Formula & Case & Functional & Remark & Increase in Gibbs energy at 25 °C across the pair of points setting the barrier in ωB97M-V [kJ mol⁻¹] \\
\hline
the aqueous cleavage of the Si-O bond of Si(OH)F2-OSiH3 (a cluster model of SiO2) by HF2⁻ & 4 further explicit waters, etchant at 1 mol/L, associative path & B3LYP-D4/C-PCM & this method missed its lab check & 33.9 \\